According to rev-vdW-DF2, an adlayer of AlF on Ir(111) (1.03 nm² cell) (remark: lies above a mixture of thinner and denser layers in rev-vdW-DF2) has a work function of the adsorbate-covered surface at 5.8 per nm² of 5.42 eV, a Bader net charge per adsorbed species (mean) at 5.8/nm² of 1.29 e, a work function of the adsorbate-covered surface at 9.7 per nm² of 5.12 eV and a Bader net charge per adsorbed species (mean) at 9.7/nm² of 1.29 e. According to rev-vdW-DF2, an atomic F adlayer on the Ni/Si-terminated NiSi(010) surface (b < a < c) (slab cell with a surface area of 1.16 nm²) (remark: the surface itself rearranges) has a work function of the adsorbate-covered surface at 10.4 per nm² of 6.33 eV and a Bader net charge per adsorbed species (mean) at 10.4/nm² of -0.83 e. At the r2SCAN+rVV10 level, pseudomorphic Rh on Ni(100) (1 monolayer) shows a work function, φ of 5.27 eV, a shortest bond from the contact layer to a substrate Ni atom of 2.58 angstrom, a Bader charge q per atom, first atomic layer of -0.12 e, an abs(ms) per atom in the topmost layer, Hirshfeld partitioning of 0.82 μB and an Ed − EF of the surface layer of -2.17 eV. At the DFT (r2SCAN) level, an unsupported 1.35-nm-thick nanosheet with (11-20) faces, made of Ru [P63/mmc] (thickness of 10 atomic planes) (remark: this method missed its lab check on elements' work functions; magnetic here, unlike the bulk, perhaps spuriously) shows an electron work function of 4.39 eV. At the rev-vdW-DF2 level, N overlayer of adatoms on Si-terminated TaSi2(10-12) (slab cell with a surface area of 1.53 nm²) (remark: the surface itself rearranges; may be far too high, as forms that rebuild the surface were set aside) shows a work function of the adsorbate-covered surface at 16.4 per nm² of 5.44 eV and a Bader net charge per adsorbed species (mean) at 16.4/nm² of -1.96 e. According to rev-vdW-DF2, an adlayer of Cp on Co(0001) (0.85 nm² cell) has a work function of the adsorbate-covered surface at 1.2 per nm² of 4.23 eV, a Bader net charge per adsorbed species (mean) at 1.2/nm² of -0.46 e, a work function of the adsorbate-covered surface at 2.4 per nm² of 3.76 eV, a Bader net charge per adsorbed species (mean) at 2.4/nm² of -0.57 e, a work function of the adsorbate-covered surface at 3.5 per nm² of 3.54 eV and a Bader net charge per adsorbed species (mean) at 3.5/nm² of -0.63 e. At the rev-vdW-DF2 level, SiCl adlayer on the Si-terminated WSi2(112) surface (tetragonal phase) (slab cell with a surface area of 1.24 nm²) shows a work function of the adsorbate-covered surface at 0.8 per nm² of 4.72 eV, a Bader net charge per adsorbed species (mean) at 0.8/nm² of -0.08 e, a work function of the adsorbate-covered surface at 3.2 per nm² of 5.25 eV, a Bader net charge per adsorbed species (mean) at 3.2/nm² of -0.05 e, a work function of the adsorbate-covered surface at 8.0 per nm² of 5.68 eV and a Bader net charge per adsorbed species (mean) at 8.0/nm² of -0.02 e. At the r2SCAN+rVV10 level, an inhibitor layer of hexafluoroacetylacetone (enol) (bound by Hhfac → C5HO2F6* + ½ H2) on bare (110) face of molybdenum (A = 1.54 nm², θ = 0.7 molecules nm⁻²) shows a work function φ of 4.93 eV. At the r2SCAN+rVV10 level, pseudomorphic cobalt on platinum (110) (2-monolayer film) (remark: the slab's magnetism may be an artefact) shows a work function, φ of 4.24 eV, a shortest bond from the contact layer to a substrate Pt atom of 2.60 angstrom, a Bader charge q per atom, first atomic layer of 0.32 e, an abs(ms) per atom in the topmost layer, Hirshfeld partitioning of 2.12 μB and an Ed − EF of the surface layer of -1.75 eV. At the rev-vdW-DF2 level, an adlayer of CN on Al-terminated γ-TiAl(110) (1.37 nm² cell) (remark: the surface itself rearranges; at best metastable in rev-vdW-DF2; lies above a mixture of thinner and denser layers in rev-vdW-DF2; may be far too high, as forms that rebuild the surface were set aside) shows a work function of the adsorbate-covered surface at 10.2 per nm² of 5.05 eV, a Bader net charge per adsorbed species (mean) at 10.2/nm² of -2.37 e, a work function of the adsorbate-covered surface at 13.9 per nm² of 6.17 eV and a Bader net charge per adsorbed species (mean) at 13.9/nm² of -1.92 e. At the r2SCAN+rVV10 level, pseudomorphic Co on Ir(110) (1 monolayer) shows a work function, φ of 4.55 eV, a shortest bond from the contact layer to a substrate Ir atom of 2.49 angstrom, a Bader charge q per atom, first atomic layer of 0.42 e, an abs(ms) per atom in the topmost layer, Hirshfeld partitioning of 2.15 μB and an Ed − EF of the surface layer of -1.70 eV. According to rev-vdW-DF2, one Re atom on a free-standing 1H-TaS2 monolayer with a top-bottom S vacancy pair at the closest possible separation (landing site, 46 atoms in the sheet supercell) has a Φ (atom side) of 5.82 eV. According to rev-vdW-DF2, CH3* on Hf/N-terminated HfN(100) (slab cell with a surface area of 1.03 nm²) (remark: the surface itself rearranges; a forced packing, past saturation; the program warned about an electronic state) has a work function of the adsorbate-covered surface at 12.7 per nm² of 4.40 eV and a Bader net charge per adsorbed species (mean) at 12.7/nm² of -0.46 e. At the r2SCAN+rVV10 level, pseudomorphic vanadium on rhodium (111) (1 ML thick) (remark: the slab's magnetism may be an artefact) shows a work function, φ of 4.41 eV, a shortest bond from the contact layer to a substrate Rh atom of 2.54 angstrom, a Bader charge q per atom, first atomic layer of 0.44 e, an abs(ms) per atom in the topmost layer, Hirshfeld partitioning of 1.22 μB and an Ed − EF of the surface layer of 0.39 eV. At the RPBE on rescaled r2SCAN geometries level, an unsupported 0.9-nm-thick nanosheet with (010) faces, made of PtSi [Pnma] (thickness of 5 atomic planes) (remark: this method missed its lab check on elements' work functions) shows an electron work function of 4.84 eV. According to rev-vdW-DF2, W(110) slab with a BH adsorbate layer (slab cell with a surface area of 1.14 nm²) has a work function of the adsorbate-covered surface at 14.1 per nm² of 5.25 eV, a Bader net charge per adsorbed species (mean) at 14.1/nm² of -0.36 e, a work function of the adsorbate-covered surface at 16.7 per nm² of 5.29 eV, a Bader net charge per adsorbed species (mean) at 16.7/nm² of -0.33 e, a work function of the adsorbate-covered surface at 19.3 per nm² of 5.00 eV and a Bader net charge per adsorbed species (mean) at 19.3/nm² of -0.31 e. According to rev-vdW-DF2, an adlayer of atomic Ti on Al-terminated Al3Ti(110) (1.4 nm² cell) (remark: lies above a mixture of thinner and denser layers in rev-vdW-DF2; the program warned about an electronic state) has a work function of the adsorbate-covered surface at 2.9 per nm² of 4.01 eV, a Bader net charge per adsorbed species (mean) at 2.9/nm² of 0.40 e, a work function of the adsorbate-covered surface at 4.3 per nm² of 3.82 eV, a Bader net charge per adsorbed species (mean) at 4.3/nm² of 0.42 e, a work function of the adsorbate-covered surface at 11.4 per nm² of 3.98 eV and a work function of the adsorbate-covered surface at 12.9 per nm² of 3.92 eV. At the r2SCAN+rVV10 level, Cl/Pt(111) with 5.0 Cl atoms nm⁻² adsorbed on the originally clean surface (0.80 nm² slab cell) (remark: r2SCAN+rVV10's magnetism here may be an artefact; this method missed its lab check on level shifts) shows an E_vac − EF of 5.61 eV and a work function change relative to the unmodified surface of -0.18 eV. At the rev-vdW-DF2 level, Ni(111) slab with a NH adsorbate layer (slab cell with a surface area of 0.85 nm²) (remark: a forced packing, past saturation) shows a work function of the adsorbate-covered surface at 16.5 per nm² of 2.09 eV and a Bader net charge per adsorbed species (mean) at 16.5/nm² of -0.55 e. According to r2SCAN+rVV10, pseudomorphic titanium on tungsten (110) (3-monolayer film) has a work function, φ of 4.16 eV, a shortest bond from the contact layer to a substrate W atom of 2.76 angstrom, an abs(ms) per atom in the topmost layer, Hirshfeld partitioning of 1.55 μB and an Ed − EF of the surface layer of 1.37 eV. At the RPBE//r2SCAN+rVV10 level, N/Al(110) with 4.4 N atoms nm⁻² adsorbed on the originally clean surface (0.90 nm² slab cell) (remark: a rebuilt layer, which a real surface needn't reach; r2SCAN+rVV10 missed its lab check on level shifts) shows an E_vac − EF of 3.62 eV and a work function change relative to the unmodified surface of -0.40 eV. According to r2SCAN+rVV10, pseudomorphic W on Ag(111) (3 monolayers) has a work function, φ of 4.79 eV, a shortest bond from the contact layer to a substrate Ag atom of 2.90 angstrom, a Bader charge q per atom, first atomic layer of 0.12 e, an abs(ms) per atom in the topmost layer, Hirshfeld partitioning of 0.00 μB and an Ed − EF of the surface layer of 0.09 eV. At the r2SCAN+rVV10 level, the RuAl(110) surface carrying 1.0 adsorbed iodine atoms per nm², with no adsorbates beforehand (1.00 nm² slab cell) (remark: its electronic state is in doubt; r2SCAN+rVV10's magnetism here may be an artefact; this method missed its lab check on level shifts) shows an E_vac − EF of 4.79 eV and a work function change relative to the unmodified surface of -0.05 eV. At the r2SCAN+rVV10 level, pseudomorphic rhodium on ruthenium (0001) (1 ML thick) shows a work function, φ of 5.13 eV, a shortest bond from the contact layer to a substrate Ru atom of 2.63 angstrom, a Bader charge q per atom, first atomic layer of -0.13 e, an abs(ms) per atom in the topmost layer, Hirshfeld partitioning of 0.00 μB and an Ed − EF of the surface layer of -2.00 eV. According to DFT (PBEsol), a free-standing 0.96 nm diameter [100] nanowire of CoAl [Pm-3m] (18 atoms per repeat, as Al9Co9) (remark: this method missed its lab check on elements' work functions) has an electron work function of 4.38 eV. According to PBEsol on rescaled r2SCAN geometries, a suspended 0.95 nm diameter [100]-oriented nanowire of PtAl [P213] (24 atoms per unit cell, composition Al12Pt12) (remark: this method missed its lab check on elements' work functions) has an electron work function of 4.73 eV. At the rev-vdW-DF2 level, an adlayer of atomic O on Cu(111) (0.9 nm² cell) (remark: the surface itself rearranges; at best metastable in rev-vdW-DF2) shows a work function of the adsorbate-covered surface at 8.9 per nm² of 5.79 eV and a Bader net charge per adsorbed species (mean) at 8.9/nm² of -0.98 e. At the rev-vdW-DF2 level, rhodium (111) substrate carrying an adsorbed layer of atomic chlorine (slab cell with a surface area of 1.01 nm²) shows a work function of the adsorbate-covered surface at 1.0 per nm² of 5.37 eV, a Bader net charge per adsorbed species (mean) at 1.0/nm² of -0.36 e, a work function of the adsorbate-covered surface at 3.0 per nm² of 5.26 eV, a Bader net charge per adsorbed species (mean) at 3.0/nm² of -0.37 e, a work function of the adsorbate-covered surface at 4.0 per nm² of 5.21 eV and a Bader net charge per adsorbed species (mean) at 4.0/nm² of -0.37 e. According to rev-vdW-DF2, an adlayer of CN on Si-terminated TiSi(210) (axes b < c < a) (0.97 nm² cell) (remark: at best metastable in rev-vdW-DF2; a forced packing, past saturation) has a work function of the adsorbate-covered surface at 13.3 per nm² of 8.27 eV and a Bader net charge per adsorbed species (mean) at 13.3/nm² of -0.94 e. According to RPBE on rescaled r2SCAN geometries, a free-standing 0.64 nm thick (110) film of IrAl [Pm-3m] (3 atomic layers, with 7.9 N atoms/nm² adsorbed in an ordered layer on the top face) (remark: this method missed its lab check on elements' work functions) has a work function Φ averaged over both faces of 5.33 eV. According to PBEsol on rescaled r2SCAN geometries, an unsupported 0.76-nm-thick nanosheet with (111) faces, made of CoSi [P213] (asymmetric slab of 12 atomic layers, Co-terminated top surface cut 0.71 Å above the next Si layer) (remark: this method missed its lab check on elements' work functions) has a work function Φ averaged over both faces of 4.91 eV. At the r2SCAN+rVV10 level, a pseudomorphic Rh overlayer on clean TaC(100) (1 ML thick) shows a work function, φ of 3.90 eV, a shortest bond from the contact layer to a substrate C atom of 1.92 angstrom, a Bader charge q per atom, first atomic layer of -0.32 e, an abs(ms) per atom in the topmost layer, Hirshfeld partitioning of 0.00 μB and an Ed − EF of the surface layer of -1.78 eV.